First-principles data

crystal  space group  system  theory  remark  result
monoclinic HfO2  P2_1/c  N–Sn complex (N_i–Sn_Hf), charge +2, C1 symmetry, local vibrational mode: the highest of 2  r²SCAN  its lab check passed, but had no case like this  harmonic vibrational frequency 1109 cm⁻¹; harmonic wavenumber after ¹⁴N → ¹⁵N isotopic substitution at the defect N atom 1085 cm⁻¹; harmonic vibrational frequency with ¹⁸O substituted for ¹⁶O at an O site 1.35 Å from the defect N atom 1093 cm⁻¹
SiO2(101) (α-cristobalite) with 4.9 F nm⁻²  -  etch step (*O)3SiF + CF3(g) → (*O)2SiF• + *OCF3 (CF3• breaking the Si-O back bond, from the O side), 1.63 nm² slab cell  r2SCAN+rVV10  this method missed its lab check on barriers; other bonds change too; semilocal DFT tends to lower or remove radicals' barriers  reverse reaction barrier 2.42 eV